Simulation summary

[r²SCAN] monoclinic Sr₂Mg₃H₁₀ [No. 12]: distance to the next valence band = 0.18 eV
[r²SCAN] CsCaScF6 [Imma]: distance to the next valence band = 0.00 eV
[r²SCAN] orthorhombic CuInHfSeS₂ [No. 63]: distance to the next valence band = 0.07 eV
[r2SCAN+rVV10] monoclinic Cs₂NaAs₇ [No. 14]: distance to the next valence band = 0.07 eV
[r2SCAN+rVV10] RbLiZnTe2 [I-4m2]: distance to the next valence band = 0.00 eV
[r2SCAN+rVV10] monoclinic HgCd₂Te₃ [No. 9]: distance to the next valence band = 0.00 eV
[r2SCAN+rVV10] monoclinic C₁₂H₁₂BrNO₅ [No. 4]: distance to the next valence band = 0.00 eV
[r²SCAN] monoclinic ZnSeF [No. 5]: distance to the next valence band = 0.08 eV
[r2SCAN+rVV10] triclinic C₁₉H₁₅N₃O₃ [No. 2]: distance to the next valence band = 0.00 eV
[r2SCAN+rVV10] monoclinic C₆H₄BrCu₂N₅ [No. 9]: distance to the next valence band = 0.00 eV
[r²SCAN] orthorhombic Li₃GaP₂ [No. 72]: distance to the next valence band = 0.00 eV
[r2SCAN+rVV10] Rb2PtI4 [I4/mmm]: distance to the next valence band = 0.00 eV